Computed values

[rev-vdW-DF2] CH3CCH on Co(0001): smallest bond length between C of the adsorbate and Co of the surface = 1.98 Å, d_C–H of the adsorbed species = 1.10 Å, longest C–C bond in the adsorbed species = 1.51 Å
[rev-vdW-DF2] CO adsorbed on the mixed cobalt/silicon-terminated (100) face of CoSi already covered with 8.5 SiCl species per square nanometer, cell cross-section 1.17 nm^2 (remark: the layer rearranges into a higher form than its reference, and a lower one may exist; the search may have missed a lower arrangement of the layer): smallest bond length between C of the adsorbate and Co of the surface = 1.75 Å, d_C–O of the adsorbed species = 1.15 Å
[rev-vdW-DF2] c-C(CC)CCHCHCH on CoAl(110) with mixed Al/Co termination: smallest bond length between C of the adsorbate and Co of the surface = 1.86 Å, smallest bond length between C of the adsorbate and Al of the surface = 2.12 Å, longest C–C bond in the adsorbed species = 1.47 Å
[rev-vdW-DF2] CO adsorbed on Si-terminated CoSi2(111) precovered with 3.6 CO per nm², 1.12 nm² cell: smallest bond length between C of the adsorbate and Co of the surface = 1.74 Å, d_C–O of the adsorbed species = 1.16 Å